Q: What does r2SCAN meta-GGA give for BP (F-43m) with 3.12% of the B atoms replaced by Ge (1.3×10²¹ cm⁻³) (periodic charge-neutral doping, pristine r2SCAN lattice constants, SOC not included) (remark: not checked against measurements)?
A: The height of the Fermi level above the conduction band bottom in the undoped crystal with the same free-electron density and a uniform neutralising background is 0.305 eV.

Q: What does detailed balance with unit sticking on optB88-vdW//rev-vdW-DF2 give for ZrBr3 adsorbed on Al-terminated D023-ZrAl3(110) (remark: the same calculation in rev-vdW-DF2 missed its lab check on binding energies)?
A: The log10 k_des (s⁻¹) at 200 °C is -13.7, the log10 k_des (s⁻¹) at 300 °C is -8.3 and the log10 k_des (s⁻¹) at 400 °C is -4.5.

Task: estimate the DFT (PBEsol) result for the band of the antisymmetric Si-N stretch of NH bonded to two Si (the higher in wavenumber of 2 such; one mode per cell) at the reacting site after the step N-H* + Si(nPr)Cl3 → N-Si(nPr)Cl2* + HCl on β-Si3N4(0001) with 6.0 NH2 and 6.0 NH per nm² (1.5 nm² cell) (remark: such values missed their lab check in r2SCAN+rVV10; the product may have lower forms).
Answer: harmonic wavenumber 993 cm^-1

Q: What does RPBE//r2SCAN+rVV10 give for the reaction OH(surface) + 1/2 Cl2(g) → Cl(surface) + 1/2 O2(g) + 1/2 H2(g) on α-quartz SiO2(10-10) with 7.6 vicinal silanols per nm², after replacing 2.3 OH per nm² by Cl (1.31 nm² cell) (remark: not checked against measurements)?
A: The mean differential reaction energy over the range from zero to this coverage is 1.97 eV.